First-principles data

According to SevenNet-0 (machine-learned potential), NaNbO3 (Pm-3m, #221) has a total energy with respect to the R3c structure of 29.59 meV atom⁻¹. According to GGA-PBE, LiTaO3 (Cmcm, #63) has a total energy with respect to the R3c structure of 148.0 meV atom⁻¹.